crystal, symmetry, case, theory, remark, top zone-centre optical mode [cm-1]
SnPbSe₂, No. 123, -, SevenNet-l3i5 (machine-learned potential), without LO-TO splitting, 93
In₂TlCsCl₄, No. 10, -, r2SCAN, without LO-TO splitting, 154
PbNb2O6, C2/m, -, SOGGA, without LO-TO splitting, 821
BiSr₂Cl₂, No. 139, -, SevenNet-0 (machine-learned potential), without LO-TO splitting, 203
NbYSi, No. 129, -, HISS, without LO-TO splitting, 328
ZnPtHfMg, No. 216, -, PBEsol+SOC, without LO-TO splitting, 273
Ga5PAs3Sb, Imm2, -, PBEsol, without LO-TO splitting, 339
zirconium monotelluride (ZrTe), No. 129, (001) plane strained biaxially by -2.4%, optB88-vdW, without LO-TO splitting, 203
Cd2Cu2SiGe, P-6m2, -, vdW-DF-cx, without LO-TO splitting, 281
antimony(III) fluoride (SbF₃), No. 63, -, HSE06+D3, without LO-TO splitting, 525
PdCuP, No. 216, -, HSE12s, without LO-TO splitting, 270
ordered CdSe₀.₂₅Te₀.₇₅, No. 38, -, PBEsol, without LO-TO splitting, 166
VRhCoZn, I-4m2, at 20 GPa, PBEsol, without LO-TO splitting, 292
NbTi₂Sb, No. 123, -, LDA, without LO-TO splitting, 262
tantalum(V) oxide (Ta₂O₅), No. 65, -, r2SCAN, without LO-TO splitting, 859
Zn₄Hg₂S₃Se₃, No. 156, uniaxial strain ∥ [0001]: -2%, Stillinger-Weber (force field), without LO-TO splitting, 453